First-principles data

gas-phase ion-pair formation e⁻ + Hf(NMe2)(OMe) → Hf(NMe2)⁺ + OCH3⁻ + e⁻ / ωB97M-V//ωB97X-D3(BJ) (remark: not checked against measurements) / thermochemical threshold energy at 0 K: 9.52 eV
electron-impact fragmentation of Se(CF3)Cl gas into the anion SeCl⁻ and the cation CF3⁺ / CCSD(T)//ωB97X-D3(BJ) (remark: not checked against measurements) / thermochemical threshold energy at 0 K: 9.13 eV
gas-phase dissociative ionization e⁻ + Hf(NEtMe) → Hf⁺ + NEtMe + 2 e⁻ / PBE0-D3(BJ)//ωB97X-D3(BJ) (remark: not checked against measurements; an atom's spin-orbit lowering may be too small) / thermochemical threshold energy at 0 K: 10.42 eV
gas-phase dissociative ionization e⁻ + WO(OMe) → WO + OCH3⁺ (rearranged) + 2 e⁻ / ωB97M-V//ωB97X-D3(BJ) (remark: not checked against measurements; a ground state's spin is unsure) / thermochemical threshold energy at 0 K: 11.45 eV
the gas-phase dissociative ionization e⁻ + MoO2(OMe) → MoO(OMe) + O⁺ + 2 e⁻ / ωB97M-V//ωB97X-D3(BJ) (remark: not checked against measurements) / thermochemical threshold energy at 0 K: 19.96 eV
gas-phase dissociative electron attachment e⁻ + BMeI → BMe + I⁻ / B2GP-PLYP-D3(BJ)//ωB97X-D3(BJ) (remark: not checked against measurements) / thermochemical threshold energy at 0 K: -0.38 eV
gas-phase formation of the bare B⁺ ion via e⁻ + B(OH) → B⁺ + OH + 2e⁻ / B2GP-PLYP-D3(BJ)//ωB97X-D3(BJ) (remark: not checked against measurements) / thermochemical threshold energy at 0 K: 15.14 eV
gas-phase dissociative ionization e⁻ + TaMe → Ta⁺ + CH3 + 2 e⁻ / CCSD(T)//ωB97X-D3(BJ) (remark: not checked against measurements; an atom's spin-orbit lowering may be too small) / thermochemical threshold energy at 0 K: 10.08 eV
gas-phase dissociative electron attachment e⁻ + SiH3(NEtMe) → SiH3⁻ + NEtMe / CCSD(T)//ωB97X-D3(BJ) (remark: not checked against measurements) / thermochemical threshold energy at 0 K: 2.43 eV
gas-phase electron-impact dissociative ionization RuOCl2 + e⁻ → Cl⁺ + RuOCl + 2e⁻ / PBE0-D3(BJ)//ωB97X-D3(BJ) (remark: not checked against measurements; a ground state's spin is unsure) / thermochemical threshold energy at 0 K: 16.43 eV
the gas-phase dissociative electron attachment e⁻ + SiPh(OMe) → Si(OMe) + Ph⁻ / ωB97M-V//ωB97X-D3(BJ) (remark: not checked against measurements) / thermochemical threshold energy at 0 K: 2.63 eV
the gas-phase dissociative electron attachment e⁻ + SiMe3(dmae) → SiMe3⁻ + dmae, dmae: 2-dimethylaminoethoxo / ωB97M-V//ωB97X-D3(BJ) (remark: not checked against measurements) / thermochemical threshold energy at 0 K: 4.18 eV
reaction Co(OH)(g) + e⁻ → Co⁺(g) + OH⁻(g) + e⁻ / ωB97M-V//ωB97X-D3(BJ) (remark: not checked against measurements; spin-contaminated) / thermochemical threshold energy at 0 K: 9.30 eV
gas-phase dissociative electron attachment e⁻ + BBr3(OMe2) → BBr2(OMe2)⁻ (as loosely held pieces) + Br / r2SCAN-D4//ωB97X-D3(BJ) (remark: not checked against measurements) / thermochemical threshold energy at 0 K: 3.00 eV
CO⁺ formation from gas-phase ClCO (e⁻ + ClCO → CO⁺ + Cl + 2e⁻) / B2GP-PLYP-D3(BJ)//ωB97X-D3(BJ) (remark: not checked against measurements) / thermochemical threshold energy at 0 K: 14.34 eV
the gas-phase dissociative ionization e⁻ + CF2Br → CF2 + Br⁺ + 2 e⁻ / PBE0-D3(BJ)//ωB97X-D3(BJ) (remark: not checked against measurements) / thermochemical threshold energy at 0 K: 13.48 eV